r2SCAN meta-GGA predicts that one H sitting in an O vacancy of amorphous In-Sb oxide having In:Sb = 5:1 (q = +1, H–Sb = 1.75 Å, H–In = 2.23 Å, nearest O at 2.40 Å from H) (remark: a learned potential made the glass; this method's wavenumbers just missed their lab check) has a highest harmonic wavenumber of H of 1766 cm-1 and a QB(H) of -0.39 e. r2SCAN meta-GGA gives substitutional hydrogen on an oxygen site, H_O, in amorphous indium hafnium zinc oxide (In:Hf:Zn = 3:1:2) (In–H–In bridge in charge state +1, bonds of 1.83 and 2.14 Å, min. H···O separation 2.72 Å) (remark: a learned potential made the glass; this method's wavenumbers just missed their lab check) a highest harmonic wavenumber of H of 1485 cm-1 and a QB(H) of -0.48 e.